According to r2SCAN meta-GGA, Sr2Ag2PAs (P-6m2) (at 2 GPa) (remark: without LO-TO splitting) has a highest phonon wavenumber at q = 0 (without LO–TO splitting) of 231 cm-1.

According to DFT (PBEsol), Rb$_{2}$InBi (Cmcm) (on the lattice of Rb2AuBi) (remark: without LO-TO splitting) has a highest phonon wavenumber at q = 0 (without LO–TO splitting) of 136 cm-1.